r2SCAN + spin-orbit coupling gives Ba2PdP3 (space group P21/c) (relaxed using the r2SCAN functional, a the shortest axis and c the longest) (remark: without dispersion, so weakly bound layers or chains may lie too far apart) an average Fermi velocity of 3.01 ×10⁵ m/s.

PBEsol predicts that polar orthorhombic (Pca21) ZrO2 with Er on 6.25% of the cation sites and compensating vacancies on 1.56% of the O sites ((111) film at +2% biaxial strain, one quasi-random Zr30Er2O63 cell) (remark: not checked against measurements) has an average clamped static dielectric constant of 30.7, a film k value (static, out-of-plane, fixed strain) of 29.7, an ε∞ (mean) of 5.41, a static dielectric constant along the long a axis at fixed strain of 23.7, a clamped static relative permittivity along b of 32.1 and a static dielectric constant along the polar c axis at fixed strain of 36.3.